At the DFT-LDA level, Ru4GeSi3 (space group R3) (+1.5% biaxial strain in the (0001) plane) (remark: doubtful: the gap is so narrow that the bands may be crossed or inverted) shows a theoretical minimum direct energy gap of 0.256 eV.
According to DFT (PBEsol), rock salt FNa (biaxial ε_∥ = +1%, (111) plane) has a theoretical minimum direct energy gap of 5.862 eV. Experimentally, unstrained FNa (NaCl structure, Fm-3m) has a band gap of 11.6 eV.
According to GW (G0W0@PBE), AsI3 (space group #148) has a theoretical minimum direct energy gap of 3.140 eV.
According to SCAN, Al5P4As (space group I-4) (+2.4% uniaxial strain along [001]) has a theoretical minimum direct energy gap of 2.151 eV.